Antisite P on the In sublattice in Ca3InP3 (space group No. 62) was studied in r2SCAN with HSE06 band edges (remark: further charges may be stable), where its emission width at 300 K (electron capture at charge +2) equals 0.33 eV.